First-principles data

compound & symmetry & case & functional & remark & result \\
\hline
pristine Ir(111) & - & band of the in-plane vibration of H bonded to three Ir (the higher in wavenumber of 2 such; one mode per cell) at the reacting site before the step NMe2* + H* → HNMe2 (earlier: HNMe2 dissociates at a bond to H), supercell cross-section 1.0 nm² & r2SCAN+rVV10 & such values missed their lab check in r2SCAN+rVV10 & harm. freq. 770 cm^-1; harmonic vibrational frequency upon H-to-D isotopic substitution 545 cm^-1 \\
wurtzite GaN & P63mc & Be on Ga's site next to Mn on Ga's site, charge +1, spin 1, about Cs symmetry, nucleus: Mn with 4 N at 1.72 to 1.84 Å, part of the defect and with the most spin & HSE06 & transition-metal guests' couplings missed their lab check; the orbital term is left out, and may be large & isotropic part of the manganese-55 hyperfine interaction -78.5 MHz; ⁵⁵Mn dipolar HFC constant (A∥ − A_iso)/2 -26.4 MHz \\
reaction Ru(chd)(CO)3* → Ru(cyclo[CH2CHCHCHCHCH])(CO)3* + H* on Ru(10-15) precovered with 11.8 H per nm² & - & 1.69 nm² cell, chd: 1,3-cyclohexadiene & harmonic transition-state theory on r2SCAN+rVV10//rev-vdW-DF2 & the same calculation in rev-vdW-DF2 missed its lab check on clean surfaces' barriers; an adsorbed state may be short-lived; may be too fast, as any rise to the separated fragments isn't counted & log10(k_f/s⁻¹) at 200 °C 8.9; log10(k_f/s⁻¹) at 300 °C 9.8; log10(k_f/s⁻¹) at 400 °C 10.4 \\
cubic ordered Mg0.25Zn0.75Se & P-43m & Co_i defect, ordered phase of the alloy & HSE06 & a lower state may be missing; a further charge may be stable; this method missed its lab check & most positive thermodynamically stable charge state 2 e; q_min (lowest stable charge state) 0.00 e \\
aqueous cleavage of the Ge-O bond of Ge(OH)3-OSiH3 (a cluster model of SiGe's oxide) by oxalic acid & - & 3 extra explicit H2O, [etchant] = 1 M, associative pathway & ωB97M-V/SMD//B3LYP-D4 & this method missed its lab check & product-complex free energy at 25 °C, referenced to the free reactants 20.6 kJ mol⁻¹ \\
argutite (germanium oxide) & - & As_Ge-V_O complex, charge 0, spin 1/2, about Cs symmetry, nucleus: O with 3 Ge at 1.86 to 1.96 Å, 1.96 Å from the atom with the most spin, mean of 2 alike & r2SCAN on HSE06 geometries & this charge is never the stable one; in a test radical the isotropic part was over 25% off the all-electron value & ¹⁷O isotropic hyperfine coupling constant -86.5 MHz; uniaxial hyperfine constant b of the oxygen-17 nucleus (A∥ = a + 2b) -8.45 MHz \\
N2 on clean Cu(100) & - & adsorbed without dissociation, 0.99/nm² & vdW-DF2 & the same calculation in r2SCAN+rVV10 missed its lab check & E_ads (negative for stable adsorption) -0.09 eV \\
amorphous phase of In-Ga-Zn-O with 10:1:1 cation stoichiometry & - & In atom (bonded to 5 O; to 6 O without the defect; 3.01 Å from the defect) at interstitial H (charge -1; as a hydroxyl; nearest metals In at 2.5 Å, In at 2.6 Å, In at 2.7 Å, In at 2.7 Å and In at 3.0 Å) & LAK on r2SCAN geometries & such values missed their lab check, which had only other elements; a learned potential made the glass; it may ionize in a larger cell; metals trap two of the electrons, and in HSE06 such forms are almost never as stable as charge +1; includes a lasting rearrangement of the glass & nuclear quadrupole interaction constant C_Q(¹¹⁵In) -85 MHz \\
cleavage of the Si–N bond in the silicon nitride model cluster Si(NH2)(OH)2-NHSiH3 by aqueous HF2⁻ in the presence of NH4⁺ & - & associative reaction path, 1 M etchant as a preformed complex, 3 added explicit waters & r2SCAN-D4/SMD//B3LYP-D4 & this method missed its lab check & Gibbs free energy change for forming the third intermediate (adduct) from the isolated reactants at 25 °C -10.4 kJ mol⁻¹; free energy of the Si–N bond-breaking transition state TS4 relative to the isolated reactants at 25 °C -5.5 kJ mol⁻¹; product-complex free energy at 25 °C, referenced to the free reactants -66.3 kJ mol⁻¹ \\
cubic AlSb (aluminium antimonide) & F-43m & Cl_Sb defect, neutral charge state, relaxed off-site Cl, interstitial-vacancy-like configuration & r2SCAN + T-matrix and Boltzmann transport & this method missed its lab check & lattice thermal conductivity (LTC) with 1 × 10^17 defects/cm^3 at T = 300 K 62.4 W/m-K; κ_ph (T = 300 K, n_def = 1 × 10¹⁸ cm⁻³) 59.1 W/m-K; lattice thermal conductivity κ_l (300 K, 1e19 defects/cm³) 41.9 W/m-K; phonon thermal conductivity at 300 K and a defect density of 1 × 10²⁰ cm⁻³ 16.6 W/m-K; lattice thermal conductivity κ_L (300 K, 1e21 defects/cm³) 5.35 W/m-K \\
bare Ta(110) & - & ordered monolayer of the carboxylic acid C12H24O3 (R-COOH → RCOO* + ½ H2, R = 11-hydroxyundecyl), 3.72 molecules per nm², 2 per cell & r2SCAN+rVV10 on rev-vdW-DF2 geometries & not checked against measurements; a carboxylate has bent over, and binds through its carbon too & SAM formation energy per molecule vs the unfunctionalized surface and gas-phase precursor (negative if exothermic) -4.85 eV \\
4H-SiC (P63mc) with Cd on 6.25% of the Si sites (3.0×10²¹ cm⁻³) & - & periodic array of neutral dopants, site beside 4 C (hexagonal), at the undoped r2SCAN lattice, site symmetry 3m, no spin-orbit coupling & r²SCAN & not checked against measurements; another form is close in energy, and other methods may prefer it; the valence band edge is ill-defined & calculated average energy of the lowest majority-spin dopant band in the gap above the VB edge 0.24 eV; calculated minimum energy of the lowest spin-majority impurity band in the band gap, measured from the valence band maximum -0.03 eV; calculated maximum energy of the lowest majority-spin defect band in the gap above the valence band edge 0.89 eV; occupation of the lowest in-gap majority-spin impurity band 82 %; Cd site-projected fraction of the lowest majority-channel impurity band in the gap 20 %; projection onto Cd's neighbours of the lowest-lying spin-majority in-gap impurity band 45 % \\
hexagonal close-packed titanium & - & Pt_Ti-V_Ti complex, minimum-energy geometry along the jump path & r²SCAN & a rival form or path lies close; the same calculation in PBEsol missed its lab check & P_min, lowest principal value of the elastic dipole tensor P_ij (P > 0 for expansion) -10.4 eV; second-largest principal component of the elastic dipole tensor (positive if the defect expands the lattice) -8.0 eV; elastic dipole tensor, max. principal value (> 0 for expansion) -5.0 eV \\
solid Mg(C11H25N2Si)2 (C11H25N2Si has SMILES CC(C)[N-][Si](C)(C)CN1CCCCC1) & - & crystalline molecular solid, P21/c symmetry, primitive-cell Z = 4 & PBE0-D4//rev-vdW-DF2 & the same calculation in rev-vdW-DF2 missed its lab check on differences between like compounds & sublimation energy at 0 K without ZPE 120.2 kJ mol⁻¹; enthalpy of sublimation at 298 K, estimated as the static sublimation energy minus 2RT 115.2 kJ mol⁻¹; dispersion component (D4) of the static energy of sublimation 138.7 kJ mol⁻¹ \\
clean (001) surface of anatase TiO2 & - & etch step CCl4(g) → CCl3 (near the surface, with no covalent bond to it) + Cl (on 1 Ti), with the surface's Ti-O and Ti-O parted, where the CCl3 is held as a cation (CCl4 breaking its C-Cl bond), 1.28 nm^2 surface supercell & rev-vdW-DF2//r2SCAN+rVV10 & not checked against measurements; the surface is metastable, as it has a lower form & reactant adsorption energy before reaction (negative means binding) -0.48 eV; ΔE from the separated reactants to the product 0.04 eV \\
InGaZnO4 & P2/m & Co on Ga's site, Ga and Zn ordered in rows, charge -1, spin 3/2, about Cs symmetry, nucleus: Ga with 5 O at 1.85 to 2.20 Å, 3.31 Å from the atom with the most spin, mean of 2 alike & PBEsol on HSE06 geometries & the sign means little, as η is near 1 & ⁶⁹Ga quadrupolar coupling constant C_Q -14.1 MHz \\
amorphous La2Hf2O7 & - & reaction Hf-O + H2O → Hf-OH + H-O of one molecule with one Hf-O bond, at one 2.03 Å bond picked for a low transition state, with the attacked Hf bonded to 6 O, and the leaving O to 1 Hf and 3 La at angles of 87°, 95° and 96° to the bond & r2SCAN+rVV10 & a learned potential made the glass; other bonds change too; the molecule falls apart with no barrier; the attacked bond doesn't fully break; the energy may include a settling of the glass & ZPVE contribution to the reaction energy ΔE_r (w.r.t. the gas-phase reactant and guest-free glass) 0.12 eV \\
amorphous In-Ga oxide (In:Ga = 3:1) & - & In atom (bonded to 5 O; 3.86 Å from the defect) at an O vacancy (charge 0; the missing O was bonded to 2 In and 2 Ga; nearest metals Ga at 1.5 Å, Ga at 1.7 Å, In at 2.5 Å, In at 2.7 Å and In at 3.6 Å) & HSE06 on r2SCAN geometries & such values missed their lab check, which had only other elements; a learned potential made the glass & nuclear quadrupole interaction constant C_Q(¹¹⁵In) 246 MHz \\
bare C54-TiSi2(001) & - & surface Ti atom (bonded to 8 Si, and to S of the adsorbate; 0.1 Å below the adsorbate-free surface's top heavy atom) beside adsorbed atomic S, coverage 0.64 per nm² & r2SCAN ΔSCF on r2SCAN+rVV10 geometries & its lab check passed, but had no case like this; the thin slab distorts; the surface is metastable, as it has a lower form & Ti 2p3/2 binding energy shift relative to the substrate peak 0.42 eV; initial-state part of BE(Ti 2p3/2) − BE(substrate Ti 2p3/2) 0.77 eV; relaxation contribution to the Ti 2p3/2 chemical shift with respect to the substrate peak -0.35 eV \\
the reaction HCO* → CH* + O* on Al-terminated D023-ZrAl3(110) & - & - & optB88-vdW//rev-vdW-DF2 & the same calculation in rev-vdW-DF2 missed its lab check & intrinsic activation energy of the surface step, from the adsorbed reactant 0.24 eV \\
short-circuited NbN(111)/wz-Al0.86B0.14N(0001)/NbN(111) heterostructure with each electrode terminated by its Nb plane & - & film 8 cation layers thick, zigzag-chain ordering of the rarer cation, NaCl-type NbN coherently strained to the film, monodomain, layers numbered from the interface at the tail of P & r2SCAN+rVV10 & not checked against measurements; an electrode reconstructed; an interface reacted & N(E_F) in cation plane 1 0.011 per eV per cation; N(E_F) in cation plane 2 0.0010 per eV per cation; N(E_F) in cation plane 3 0.00010 per eV per cation; N(E_F) in cation plane 4 1.4e-05 per eV per cation; N(E_F) in cation plane 5 2.8e-05 per eV per cation; N(E_F) in cation plane 6 0.00026 per eV per cation \\
α-aluminium oxide & - & W_Al defect, defect charge of +3 & HSE06 (partly with r2SCAN force constants) + T-matrix & not checked against measurements; the defect's scattering is probably a little low; a charged defect's resonance can depend on the cell's size & ν_res, lowest resonant scattering frequency of phonons, sharp or broad, from phase shifts 3.4 THz \\
gas-phase dissociative electron attachment e⁻ + Rh(NH2)(chd) → Rh(chd)⁻ + NH2 & - & chd: 1,3-cyclohexadiene & CCSD(T)//ωB97X-D3(BJ) & not checked against measurements; some of this molecule's thresholds have a large triples correction & thermodynamic threshold (T = 0 K) 3.18 eV \\
α-quartz silicon dioxide & P3_221 & C_O-Cu_i complex, lowest-energy configuration for each charge state & HSE06 & the supercell may bias an open shell's anisotropy; not checked against measurements & ΔE^f (q = 0, hydrostatic, ΔV/V_0 = -1.5%) 83 meV; ΔE^f (q = 0, hydrostatic, ΔV/V_0 = +1.5%) -78 meV; E_form(ε_biax = -2%) − E_form(ε_biax = 0), (001) plane, q = 0 229 meV; E_form(ε_biax = +2%) − E_form(ε_biax = 0), (001) plane, q = 0 -196 meV; change in defect formation energy at -1% strain under uniaxial stress along [100] for charge state 0, most favorable orientation 42 meV; change in defect formation energy at +1% strain under uniaxial stress along [100] for charge state 0, most favorable orientation -67 meV \\